TaTeF2 (P4/mmm) was studied in r2SCAN+rVV10, where its calculated VBM–CBM gap equals 0.00 eV.
Within optB88-vdW, HfTiNbN3 (P3m1) (-1.6% biaxial strain in the (0001) plane) is found to have a DOS within ~0.2 eV of EF of 0.413 states/eV per atom, an energy relative to the unstrained structure of 7.514 meV per atom and a mean in-plane normal stress in the tension-positive convention of -6.819 GPa.
WBC (P-6m2) was studied in DFT (PBEsol), where its ΔHf equals 0.58 eV/atom.
TeCrO6 (Pm) was studied in PBE+D3(BJ), where its mass per unit volume equals 3.986 g/cm³, its avg. NN distance rNN equals 1.729 Å, its unit-cell parameter a equals 3.867 Å, its b equals 6.124 Å, its c lattice constant equals 5.204 Å and its lattice parameter β (conventional cell) equals 111.3 °.
YRu2P2 (I4/mmm) (+1% uniaxial strain along [001]) was studied in PET-OMat-S (machine-learned potential), where its energy relative to the unstrained structure equals 0.996 meV per atom and its uniaxial stress (+ tensile, − compressive) equals 2.054 GPa.
CuNbO3 (R-3c) was studied in DFT (PBEsol), where its bulk modulus B0 equals 229 GPa.
As measured, Hf5Ge3 (P63/mcm) has a band gap of 0 eV (metallic, no gap). Hf5Ge3 (P63/mcm) was studied in DFT (PBE), where its calculated VBM–CBM gap equals 0.00 eV.
Hf3Si3N8 (P-6) (on the lattice of Ge3Si3N8) was studied in DFT (PBE), where its avg. NN distance rNN equals 1.785 Å and its ⟨dNN⟩ (Hf site, 4-fold coordination) equals 2.018 Å.